* non-crystalline InGaZnO₄, O atom (neighbours Zn at 1.87 Å (which has 4 O), Zn at 1.93 Å (5 O), Ga at 1.95 Å (5 O); 2.6 Å from the defect) at interstitial H (charge -1; as H on metal; nearest metals Ga at 1.8 Å, In at 1.9 Å, Ga at 2.7 Å, Zn at 3.0 Å and In at 3.1 Å): r2SCAN meta-GGA (remark: not checked against measurements; a learned potential made the glass; usually not the lowest form at this charge; without the cell's charged background, about 0.2 eV higher per unit of positive charge; with the core hole its sign may differ) initial-state contribution to the O 1s binding energy shift from the average over O atoms in the defect-free film -0.43 eV, initial-state chemical shift of the O 1s XPS binding energy from the same atom's defect-free value -0.59 eV